Simulation summary

Ga3AlAs4 [Pmm2] by PBEsol -> electron effective mass 0.05 m_0